Compound & Symmetry & Theory & Density of states within about 0.2 eV of the Fermi level [states/eV per atom] & Mean Fermi velocity [10⁵ m/s] & Drude plasma energy (mean over directions) [eV] & Resistivity times mean free path, ρλ (mean over directions) [10⁻¹⁶ Ω m²] & experiment \\
\hline
Cu & Fm-3m & r2SCAN+D3(BJ)-ATM & 0.283 & 11.45 & 9.317 & 6.524 & plasma energy = 9.3 eV (optical constants) \\